Simulation summary

Calculations on SOCl₂ (space group P2₁/m) (at 4 GPa) with rVV10 yield a calculated lowest direct bandgap of 2.962 eV.